CsLi2Sb [Pmmn, no. 59] / r2SCAN / unit cell dimension a 4.816 angstrom / cell length b 7.545 angstrom / lattice constant c 7.060 angstrom
Co6Pd [R-3m, no. 166], substitutional Ir on the Co site (Ir_Co) (site 1 of 3), 16.7% Ir / PBEsol / unit cell dimension a 2.581 angstrom / lattice constant c 43.03 angstrom / mean distance between the dopant and its 12 nearest neighbours 2.585 angstrom / volumetric strain based on volume per atom 6.036 %
MgAg2SnSe4 [I-42m, no. 121], substitutional Cd on the Ag site (Cd_Ag), 1 in 10 / r2SCAN / unit cell dimension a 5.976 angstrom / lattice constant c 12.41 angstrom / mean distance between the dopant and its 4 nearest neighbours 2.662 angstrom / volumetric strain based on volume per atom 1.017 %
alpha-PbO2-type SnO2 [Pbcn], Mn substituting for Sn, 25% Mn / HSE06 / unit cell dimension a 4.619 angstrom / cell length b 5.626 angstrom / lattice constant c 5.115 angstrom / mean distance between the dopant and its 6 nearest neighbours 1.914 angstrom / volumetric strain based on volume per atom -6.109 %
SrAg3Ga [I4mm, no. 107] / r2SCAN / unit cell dimension a 4.775 angstrom / lattice constant c 9.950 angstrom / ρ_calc 7.041 g/cm^3 / mean NN distance 2.733 angstrom / smallest interatomic separation 2.543 angstrom
Hf4Ti3CN6 [R3m, no. 160], substitutional S on the N site (S_N) (site 2 of 6), 5.56% S / r2SCAN / unit cell dimension a 3.172 angstrom / lattice constant c 53.78 angstrom / mean distance between the dopant and its 6 nearest neighbours 2.454 angstrom / volumetric strain based on volume per atom 2.530 %
Ga2NP [P-4m2, no. 115], substitutional C on the N site (C_N), 1 in 8 / r2SCAN / unit cell dimension a 3.520 angstrom / lattice constant c 9.946 angstrom / mean distance between the dopant and its 4 nearest neighbours 2.003 angstrom / volumetric strain based on volume per atom 0.237 %
LaPtGeSi [P2_1/m, no. 11], substitutional As on the Ge site (As_Ge), 1 in 8 / r2SCAN / unit cell dimension a 4.352 angstrom / cell length b 4.355 angstrom / lattice constant c 8.866 angstrom / mean distance between the dopant and its 3 nearest neighbours 2.589 angstrom / volumetric strain based on volume per atom 0.063 %